With HSE06 on r²SCAN geometries, we obtain for an O atom (bonded to 1 In and 2 Zn; 3.07 Å from the defect) at interstitial H (charge -1; as H on metal; nearest metals Zn at 1.6 Å, Zn at 2.0 Å, Zn at 2.6 Å, Ga at 3.1 Å and Ga at 3.2 Å) in InGaZnO₄ (amorphous, low density, 5.53 g/cm³) (remark: such values missed their lab check; a learned potential made the glass; usually not the lowest form at this charge) a ¹⁷O C_Q of 5.06 MHz.